First-principles data

fcc Ir Σ5 (310)[001] symmetric tilt grain boundary with Sn segregant, 1.07 solutes per nm² of boundary
functional: RPBE
remark: the same calculation in r2SCAN missed its lab check
segregation energy at the most favorable segregation site, referenced to the lowest-energy bulk Ir site (negative means segregation is favorable): -1.14 eV